1. AgZnCdAlS4 (I-4): WC (remark: doubtful: it includes the strain energy of another functional's geometry) E<sub>mix</sub> (ref. AgZn<sub>2</sub>AlS<sub>4</sub> and AgCd<sub>2</sub>AlS<sub>4</sub>, both I-42m) -2.112 meV atom⁻¹
2. Y<sub>2</sub>ZnAl (P4/mmm, No. 123), (1 1 0) face, 10.0 Å film: r²SCAN D(E) averaged from about 0.2 eV below to about 0.2 eV above E<sub>F</sub> 0.849 states/eV per atom